2H-AlN, substitutional Ti on the Al site adjacent to substitutional Li on the Al site, charge -2, spin 1/2, about Cs symmetry, nucleus: Al with 4 N at 1.85 to 1.90 Å, 3.21 Å from the atom with the most spin, mean of 2 alike
functional: r2SCAN on HSE06 geometries
remark: the isotropic part lacks core polarization
isotropic ²⁷Al hyperfine coupling a: 10.7 MHz
axial ²⁷Al hyperfine coupling b (A∥ = a + 2b): 0.92 MHz

baddeleyite (ZrO₂), substitutional Pt on the Zr site, total magnetic moment 1 μB for q = -1 and 0 μB for q = -2, metastable configuration at q = -2
functional: HISS + one-dimensional multiphonon theory with HSE06 coupling
remark: one charge is never the lowest (negative U); depends on where the coupling is taken; such values missed their lab check badly, and real capture can be far faster
direct multiphonon capture cross-section at 300 K (electron capture at charge -1): 9.7e-18 cm²

second transition state of water-phase In-O scission in the In silicate model In(OH)₂(H₂O)-OSi(OH)₃ by H₃PO₄, 3 further explicit waters, etchant at 1 mol/L, a path on which the metal first binds the new group; at this point: 2 H transfers
functional: ωB97M-V/SMD//B3LYP-D4
In-O Wiberg bond order (bond to the leaving group): 0.33
intrinsic atomic orbital charge on the central In: 1.59 e
intrinsic atomic orbital charge on the leaving O: -0.98 e

hydroxylated α-cristobalite SiO₂(101) with 4.9 single silanols per nm², reaction O-WF5* + AlMe3 → O-WMeF4* + AlMe2F (ligand swap with a co-reactant; following O-H* + WF6 → O-WF5* + HF; the grafted W is bonded to one O of the surface), in-plane supercell area 1.63 nm²
functional: rev-vdW-DF2//r2SCAN+rVV10
remark: not checked against measurements; a higher saddle may lie on the way; a lower path may exist
activation barrier (from the adsorbed state): 0.78 eV
transition-state energy (relative to the separated reactants): -0.10 eV
reverse barrier (from the adsorbed products): 0.32 eV

a-InGaO (In:Ga = 2:1), Ga atom (bonded to 5 O; 3.02 Å from the defect) at an O vacancy holding two H (charge 0; as two H on metals; the missing O was bonded to 1 In and 2 Ga; nearest metals Ga at 1.9 Å, Ga at 2.0 Å, In at 2.5 Å, In at 3.1 Å and In at 3.3 Å)
functional: r²SCAN
remark: not checked against measurements; a learned potential made the glass; with the core hole its sign may differ
initial-state Ga 1s binding-energy shift (relative to its element's mean in the defect-free film): 0.09 eV
initial-state Ga 1s binding-energy shift (relative to the same atom without the defect): 0.06 eV

non-crystalline In–Ga–Zn oxide with [In]:[Ga]:[Zn] = 1:3:2, Ga atom (bonded to 4 O; 3.95 Å from the defect) at interstitial H (charge -1; as a hydroxyl; nearest metals Zn at 2.6 Å, Zn at 2.7 Å, Ga at 2.7 Å, In at 2.8 Å and Ga at 2.9 Å)
functional: r²SCAN
remark: such values missed their lab check; a learned potential made the glass; metals trap two of the electrons, and in HSE06 such forms are almost never as stable as charge +1
quadrupole coupling C_Q of ⁷¹Ga: 17.4 MHz
field-gradient asymmetry η: 0.55

gas-phase ligand-exchange reaction SiBr₄ + TiCl₄ → SiBr₃Cl + TiBrCl₃
functional: transition-state theory with Eckart tunneling on PBE0-D3(BJ)//ωB97X-D3(BJ)
remark: not checked against measurements
log10 of the rate constant in cm³ molecule⁻¹ s⁻¹ (100 °C, high-pressure limit): -30.4
log10 of the rate constant in cm³ molecule⁻¹ s⁻¹ (200 °C, high-pressure limit): -27.1
log10 of the rate constant in cm³ molecule⁻¹ s⁻¹ (300 °C, high-pressure limit): -24.9
log10 of the rate constant in cm³ molecule⁻¹ s⁻¹ (400 °C, high-pressure limit): -23.4

gaseous GeF4(NCMe), name: (acetonitrile)tetrafluorogermanium
functional: binary-encounter-Bethe (BEB) theory on Hartree-Fock orbitals with an ωB97M-V threshold
remark: this method missed its lab check; its ionization threshold is unsure
peak total electron-impact ionization cross section: 11.4 Å²

non-crystalline In–Ga–Zn oxide with [In]:[Ga]:[Zn] = 1:4:1, O atom (neighbours Ga at 1.79 Å (which has 4 O), Ga at 1.95 Å (5 O), Zn at 1.97 Å (4 O)), quenched structure 6, no defects, broadening of 1 eV, energy axis shifted so the ZnO peak matches experiment
functional: LAK with a full core hole on r2SCAN geometries
remark: such values missed their lab check; a learned potential made the glass
peak energy of the O K-edge absorption (5th of 5 peaks): 542.3 eV

amorphous In-Ga-Zn oxide (In:Ga:Zn = 2:1:1), Zn atom (bonded to 6 O; 2.72 Å from the defect) at interstitial H (charge +1; as a hydroxyl; nearest metals Zn at 2.5 Å, In at 2.6 Å, Zn at 2.7 Å, Ga at 2.9 Å and Zn at 2.9 Å)
functional: r²SCAN
remark: such values missed their lab check; a learned potential made the glass; includes a lasting rearrangement of the glass
quadrupole coupling C_Q of ⁶⁷Zn: -10.1 MHz
field-gradient asymmetry η: 0.63

isolated Mg adatom on Os(0001) at an A step (square microfacet)
functional: transition-state theory on PBEsol with r2SCAN+rVV10's prefactor
remark: the same calculation in r2SCAN+rVV10 missed its lab check on barriers
rate per path of descending the step by a hop (25 °C): 8.8e+09 s⁻¹
rate per path of descending the step by a hop (100 °C): 2.7e+10 s⁻¹
rate per path of descending the step by a hop (250 °C): 1e+11 s⁻¹

isolated slab with 6 metal-atom layers built from bulk ferroelectric Pca21 HfO₂ in the (111) orientation, polar axis c, with 1 × (OH⁻ added on the positive face and H⁺ added on the negative face), doped with 1 Ti for Hf per 45 Å² cell, dopants in the middle layers
functional: LDA on r2SCAN+rVV10 geometries
remark: not checked against measurements; sensitive to the arrangement of H; its sign can depend on which middle layer the dopants took
change on doping in the vacuum-level step (polarization's positive face minus polarization's negative face): -0.06 eV

Al/Ni-terminated NiAl(110) with one Ni atom 2.1 Å below the surface replaced by Nb
functional: RPBE on rescaled rev-vdW-DF2 geometries
remark: the same calculation in rev-vdW-DF2 missed its lab check on pure metals
substitution energy (Nb taken from solid Nb, Ni returned to ferromagnetic solid Ni): 2.14 eV
segregation energy (from the like site 4.2 Å deep, negative if this site is favored): 0.01 eV

gas-phase protolysis SiCl(CH3)3 + CH3C(O)OH → Si(CH3)3(OC(CH3)(O)) + HCl
functional: transition-state theory with Eckart tunneling on CCSD(T)//ωB97X-D3(BJ)
remark: the same calculation in ωB97M-V missed its lab check on rates
log10 of the rate constant in cm³ molecule⁻¹ s⁻¹ (100 °C, high-pressure limit): -28.8
log10 of the rate constant in cm³ molecule⁻¹ s⁻¹ (200 °C, high-pressure limit): -25.9
log10 of the rate constant in cm³ molecule⁻¹ s⁻¹ (300 °C, high-pressure limit): -24.1
log10 of the rate constant in cm³ molecule⁻¹ s⁻¹ (400 °C, high-pressure limit): -22.8

pristine (100) facet of MgO, one impact of a neutral 35 eV Ar atom, impinging along the normal 0.1 Å from the top atom (O), path 0.09 Å from O at the top and 0.10 Å from Mg sunk 2.1 Å below the top, 0 K substrate, snapshot at maximum force on the projectile
functional: r2SCAN molecular dynamics
remark: the total energy wasn't well conserved; one trajectory, not a mean
kinetic energy of the projectile: 17.16 eV

TiN(111) with a complete NH monolayer at the would-be N positions, reacted NH2 (turned into NH3 (with H from the slab, with no bond to the surface)), at a coverage of 1.08/nm²
functional: r2SCAN on r2SCAN+rVV10 geometries
remark: an idealized termination; other products may be lower
work function with the adsorbate: 2.70 eV